We ran RPBE//rev-vdW-DF2 on the reaction PhEt* → cyclo[C(CHCH3)CHCHCHCHCH]* + H* on Mo(321) (PhEt: ethylbenzene) (remark: not checked against measurements) and found that its energy change of the surface reaction, each species adsorbed on its own is -0.80 eV.
When the reaction hexyne → C6H9* + H* (by C-H scission; hexyne = 3-hexyne) on bare Ru(0001) (1.01 nm² cell) is calculated with optB88-vdW//r²SCAN+rVV10 (remark: not checked against measurements), the ΔE_rxn (separated reactants → adsorbed products, surface annealed) is -3.21 eV.